Pb2TiSiO6 (Fm-3m) | MACE-MPA-0 (machine-learned potential) | mean atomic volume: 12 Å³/atom